Computed values

amorphous InGaZnO4 (cooled at 270 K/ps), In atom (bonded to 5 O; 3.78 Å from the defect) at interstitial H (charge -1; as H on metal; nearest metals In at 1.7 Å, Zn at 3.0 Å, Ga at 3.2 Å, Zn at 3.4 Å and Zn at 3.5 Å)
functional: r2SCAN
remark: such values missed their lab check, which had only other elements; a learned potential made the glass; usually not the lowest form at this charge
quadrupole coupling C_Q of ¹¹⁵In: -232 MHz
field-gradient asymmetry η: 0.57